Calculated properties

PBEsol gives HfCu₂Ba₂Se₅ [C2/m, monoclinic] a ΔHf of -1.3 eV per atom.
BEEF-vdW predicts that SnHf₄S₆Se₄ [P3m1, trigonal] has a ΔHf of -1.3 eV per atom.
PBEsol gives TlBa₂RbI₆ [R3, rhombohedral] a ΔHf of -1.6 eV per atom.
HSE06 predicts that CdSrS₂O₈ [P-3m1, trigonal] has a ΔHf of -1.9 eV per atom.
PET-MAD-S 1.6 (machine-learned potential) predicts that AlCu₂Y [R-3m, rhombohedral] has a ΔHf of -0.4 eV per atom.
PBEsol predicts that Pt₂Nb₃ [I4/mmm, tetragonal] has a ΔHf of -0.5 eV per atom.
HSE06 predicts that InAlZn₄Sr₂Si₂ [C2, monoclinic] has a ΔHf of -0.3 eV per atom.
PET-OMAD-S (machine-learned potential) gives InGa2Sb3 [C2/m] a ΔHf of 0.0 eV per atom.
optB88-vdW predicts that GaIn₃Mg₂O₈ [R-3m, rhombohedral] (remark: doubtful: it includes the strain energy of another functional's geometry) has a ΔHf of -2.1 eV per atom.
PBEsol gives VW2NbC4 [Cmmm] a ΔHf of -0.2 eV per atom.
r2SCAN+rVV10 predicts that Al₂Cu₂NiRhHf₂ [P-4m2, tetragonal] has a ΔHf of -0.6 eV per atom.
r2SCAN+rVV10 predicts that Au₂Si [Cmc2₁, orthorhombic] (remark: doubtful: it includes the strain energy of another functional's geometry) has a ΔHf of 0.1 eV per atom.
LDA gives ZnCd₃STe₃ [R3m, rhombohedral] a ΔHf of -0.4 eV per atom.
HSE06 predicts that In₂Pd₂Sc [P-3m1, trigonal] has a ΔHf of -0.9 eV per atom.
RPA@r2SCAN gives Zn₂CaO₃ [Immm, orthorhombic] a ΔHf of -2.1 eV per atom.
optB88-vdW gives TlRhTiMg [F-43m, cubic] a ΔHf of -0.1 eV per atom.
rSCAN gives Ta₂AgLiO₆ [R3, rhombohedral] a ΔHf of -2.6 eV per atom.
PBEsol gives AlGaAsSb [P3m1, trigonal] a ΔHf of -0.2 eV per atom.
LDA gives MgGeTe₂ [P6₃mc, hexagonal] a ΔHf of -0.3 eV per atom.
LDA gives Cu₄LaSrSi₄ [Cmmm, orthorhombic] a ΔHf of -0.5 eV per atom.
SevenNet-l3i5 (machine-learned potential) gives Zn₅S₄Se [R3m, rhombohedral] a ΔHf of -0.8 eV per atom.
SevenNet-l3i5 (machine-learned potential) gives Mg₄STe₃ [Amm2, orthorhombic] a ΔHf of -1.0 eV per atom.
PET-OMAD-S (machine-learned potential) predicts that HfPd2Al [I4/mmm] has a ΔHf of -0.8 eV per atom.
PBEsol gives Ga₄NSbPAs [I-4, tetragonal] a ΔHf of -0.2 eV per atom.
N12 predicts that SnMnIn₂S₄ [I-42m, tetragonal] has a ΔHf of -0.2 eV per atom.
r2SCAN gives IrPdO4 [Cmmm] a ΔHf of -0.7 eV per atom.
PET-MAD-S 1.6 (machine-learned potential) predicts that Ga₂In₃P₂Sb₃ [C2, monoclinic] has a ΔHf of -0.3 eV per atom.
mBEEF gives Mo₃TiSe₂Te₆ [P3m1, trigonal] (remark: doubtful: it includes the strain energy of another functional's geometry) a ΔHf of -0.5 eV per atom.
PBEsol predicts that Ga₂PAs [P2₁/m, monoclinic] has a ΔHf of -0.2 eV per atom.
LDA predicts that SnPbSeTe [P2/m, monoclinic] has a ΔHf of -0.4 eV per atom.
HSE06 gives Pb₃Si₄Ge₇ [R3m, rhombohedral] (remark: doubtful: it includes the strain energy of another functional's geometry) a ΔHf of 0.2 eV per atom.
MACE-MPA-0 (machine-learned potential) gives Cu₈Rh [I4/mmm, tetragonal] a ΔHf of 0.0 eV per atom.